{"compound": "Ba2ZrTiO6", "space_group": "Fm-3m", "system": "neutral Zr-on-Ti antisite, 40-atom cell, from the pure elements", "method": "SCAN+rVV10", "remark": "doubtful: it includes the strain energy of another functional's geometry", "defect formation enthalpy ΔHf [eV]": -0.56}
{"compound": "Hf₃IrAu₂Al₃", "space_group": "P31m, no. 157", "system": "Ir_Al×, 27-atom supercell, elemental reference states", "method": "PBEsol", "defect formation enthalpy ΔHf [eV]": 0.97}
{"compound": "Nb₂Mo₃", "space_group": "R3̄m, no. 166", "system": "Bᵢ×, Nb-rich case, periodic cell with 35 atoms", "method": "HSE06", "remark": "doubtful: it includes the strain energy of another functional's geometry", "defect formation enthalpy ΔHf [eV]": 0.92}
{"compound": "LaZrAs", "space_group": "P4/nmm, no. 129", "system": "La_Zr×, 24-atom supercell, elemental reference states", "method": "PET-OMAD-S (machine-learned potential)", "defect formation enthalpy ΔHf [eV]": 0.82}
{"compound": "Ca2Ni3CuSi2", "space_group": "P3m1", "system": "neutral Si vacancy (next to 3 Cu and 3 Ni), 32-atom cell, from the pure elements", "method": "r2SCAN+rVV10", "defect formation enthalpy ΔHf [eV]": 3.30}
{"compound": "AgBrCl", "system": "V_Cl× in a sheet, 36-atom supercell, elemental reference states", "method": "LDA", "remark": "doubtful: it includes the strain energy of another functional's geometry", "defect formation enthalpy ΔHf [eV]": 1.19}
{"compound": "Sn₈Ge₂S₉Se", "space_group": "P1, no. 1", "system": "V_S× (site 9 of 9), 40-atom supercell, elemental reference states", "method": "HSE06", "remark": "doubtful: it includes the strain energy of another functional's geometry", "defect formation enthalpy ΔHf [eV]": 1.87}
{"compound": "AlB2-type ytterbium diboride", "system": "Heᵢ×, B-rich case, periodic cell with 54 atoms", "method": "PET-OMat-S (machine-learned potential)", "defect formation enthalpy ΔHf [eV]": 2.91}
{"compound": "Ga6AlN7", "space_group": "Cm", "system": "neutral N vacancy (site 1 of 7), 28-atom cell, from the pure elements", "method": "r²SCAN", "defect formation enthalpy ΔHf [eV]": 4.17}
{"compound": "Ti7CN6", "space_group": "C2/m", "system": "neutral Ti vacancy (site 4 of 4), 42-atom cell, from the pure elements", "method": "optB86b-vdW", "remark": "doubtful: it includes the strain energy of another functional's geometry", "defect formation enthalpy ΔHf [eV]": 3.55}
{"compound": "Ta₂Co₃Au₂", "space_group": "R3̄m, no. 166", "system": "Coᵢ×, 28-atom supercell, elemental reference states", "method": "PBEsol", "remark": "doubtful", "defect formation enthalpy ΔHf [eV]": 0.39}
{"compound": "Co2PtNi2Al5", "space_group": "P4mm", "system": "neutral Al vacancy (next to 5 Al, 4 Co and 4 Pt), 40-atom cell, from the pure elements", "method": "MACE-MPA-0 (machine-learned potential)", "defect formation enthalpy ΔHf [eV]": 2.18}
{"compound": "lead zirconate titanate 50/50 (Pb₂ZrTiO₆)", "space_group": "Cm, no. 8", "system": "V_Pb× (5-fold site), 40-atom supercell, elemental reference states", "method": "r²SCAN", "defect formation enthalpy ΔHf [eV]": 4.59}
{"compound": "Hf5SSe9", "space_group": "P3m1", "system": "neutral O interstitial, 45-atom cell, from the pure elements", "method": "HSE06+D3(BJ)", "remark": "doubtful: it includes the strain energy of another functional's geometry", "defect formation enthalpy ΔHf [eV]": -1.74}
{"compound": "NbRh2Pt", "space_group": "P4/mmm", "system": "neutral Rh-on-Nb antisite, 32-atom cell, from the pure elements", "method": "LDA", "remark": "doubtful: it includes the strain energy of another functional's geometry", "defect formation enthalpy ΔHf [eV]": 3.09}
{"compound": "In₅AlP₆", "space_group": "Pmm2, no. 25", "system": "Al_In× (site 3 of 3), 24-atom supercell, elemental reference states", "method": "SevenNet-l3i5 (machine-learned potential)", "defect formation enthalpy ΔHf [eV]": -0.71}
{"compound": "ordered AlP₀.₇₅As₀.₂₅", "space_group": "Amm2, no. 38", "system": "V_P× (site 3 of 4), 32-atom supercell, elemental reference states", "method": "r²SCAN", "defect formation enthalpy ΔHf [eV]": 4.73}
{"compound": "In6AlSb7", "space_group": "I-4m2", "system": "neutral In vacancy (site 2 of 3), 28-atom cell, from the pure elements", "method": "N12", "remark": "doubtful: it includes the strain energy of another functional's geometry", "defect formation enthalpy ΔHf [eV]": 2.46}
{"compound": "Al8NP7", "space_group": "P-4m2", "system": "neutral Al vacancy (next to 4 P), 64-atom cell, from the pure elements", "method": "HSE06", "remark": "doubtful: it includes the strain energy of another functional's geometry", "defect formation enthalpy ΔHf [eV]": 5.98}
{"compound": "LaNiAgSi₂", "space_group": "P4/nmm, no. 129", "system": "V_La×, 30-atom supercell, elemental reference states", "method": "HSE06", "remark": "doubtful: it includes the strain energy of another functional's geometry", "defect formation enthalpy ΔHf [eV]": 5.42}
{"compound": "VIr₂Co", "space_group": "P4/mmm, no. 123", "system": "Ir_V×, 32-atom supercell, elemental reference states", "method": "r2SCAN+SOC", "defect formation enthalpy ΔHf [eV]": 2.49}
{"compound": "ordered Al₀.₅Ga₀.₅N", "space_group": "P3m1, no. 156", "system": "V_Al× (site 1 of 2), 32-atom supercell, elemental reference states", "method": "r²SCAN", "defect formation enthalpy ΔHf [eV]": 8.99}
{"compound": "Cu₂SiSe₃", "space_group": "Imm2, no. 44", "system": "Arᵢ×, 30-atom supercell, elemental reference states", "method": "PET-OMat-S (machine-learned potential)", "defect formation enthalpy ΔHf [eV]": 3.58}
{"compound": "NbMo₃S₂Se₆", "space_group": "Cm, no. 8", "system": "Se_Mo× (site 1 of 3), 24-atom supercell, elemental reference states", "method": "r2SCAN+D3(BJ)", "defect formation enthalpy ΔHf [eV]": 5.40}
{"compound": "Mg₅In₂Ga", "space_group": "C2/m, no. 12", "system": "V_Ga×, 32-atom supercell, elemental reference states", "method": "PET-MAD-S 1.6 (machine-learned potential)", "defect formation enthalpy ΔHf [eV]": 1.40}
{"compound": "Cd₃Hg₂S₄Te", "space_group": "Imm2, no. 44", "system": "Liᵢ×, 30-atom supercell, elemental reference states", "method": "PBEsol", "defect formation enthalpy ΔHf [eV]": -0.69}
{"compound": "hcp elemental rubidium", "system": "Rbᵢ×, 36-atom supercell, elemental reference states", "method": "LDA", "remark": "doubtful: it includes the strain energy of another functional's geometry", "defect formation enthalpy ΔHf [eV]": 0.00}
{"compound": "IrCo₆Ni₅", "space_group": "Cmmm, no. 65", "system": "Ni_Co× (next to 4 Co, 2 Ir and 6 Ni), 36-atom supercell, elemental reference states", "method": "HSE06", "remark": "doubtful: it includes the strain energy of another functional's geometry", "defect formation enthalpy ΔHf [eV]": -0.24}
{"compound": "Sr₃Ag₂", "space_group": "R3̄, no. 148", "system": "V_Ag×, Ag-rich case, periodic cell with 30 atoms", "method": "r2SCAN+SOC", "remark": "doubtful: it includes the strain energy of another functional's geometry", "defect formation enthalpy ΔHf [eV]": 0.76}
{"compound": "CoPdGe₄", "space_group": "R3̄m, no. 166", "system": "V_Pd×, 24-atom supercell, elemental reference states", "method": "PBEsol", "remark": "doubtful: it relaxed to a cell whose proportions differ from the given one's by over 8%", "defect formation enthalpy ΔHf [eV]": 1.76}
{"compound": "TiGeO₄", "space_group": "Pmc2₁, no. 26", "system": "V_Ti×, 24-atom supercell, elemental reference states", "method": "r2SCAN+rVV10", "remark": "doubtful: it includes the strain energy of another functional's geometry", "defect formation enthalpy ΔHf [eV]": 14.08}
{"compound": "MgSc₃Au₂", "space_group": "P4/mmm, no. 123", "system": "Au_Sc× (14-fold site), 54-atom supercell, elemental reference states", "method": "PBEsol", "defect formation enthalpy ΔHf [eV]": 0.16}